[HISS] Ba2Sr7 (No. 164), neutral barium self-interstitial, 36-site supercell: density of states within about 0.4 eV of the Fermi level = 1.210 states/eV per atom
[r2SCAN+rVV10] ScNi2Si (No. 194), neutral nickel vacancy defect, 32-site supercell: density of states within about 0.4 eV of the Fermi level = 0.502 states/eV per atom
[LDA] W4Ag (No. 87), cadmium-on-silver substitution, 1/5 substitution: density of states within about 0.4 eV of the Fermi level = 0.774 states/eV per atom
[optB86b-vdW] Ra2ScPtO6 (Fm-3m), Cl substituting for O, 1 in 24: density of states within about 0.4 eV of the Fermi level = 0.513 states/eV per atom